Calculations on hexagonal wurtzite Al0.75Sc0.25N with 2.08% anion-site P doping (unstressed, disorder represented by a single Al36Sc12PN47 quasirandom cell) with r2SCAN+rVV10 yield a mean basal-plane Born effective charge of P (⊥ c) of -1.75 e and a mean Z*∥(P), parallel to c of -2.76 e.
Calculations on hexagonal wurtzite Al0.75Sc0.25N with 4.17% anion-site P doping (unstressed, disorder represented by a single Al36Sc12P2N46 quasirandom cell) with r2SCAN+rVV10 yield a mean basal-plane Born effective charge of P (⊥ c) of -1.96 e and a mean Z*∥(P), parallel to c of -2.57 e.